First-principles data

We ran r²SCAN+rVV10 on ClEuH2O2 (space group #11) (remark: the magnetic order is undecided) and found that its largest atom-resolved magnetic moment is 5.98 Bohr magnetons, its spontaneous magnetization is 0.00 T and its ferromagnetic stabilization energy relative to the lowest competing magnetic order is 0.0 meV per magnetic atom.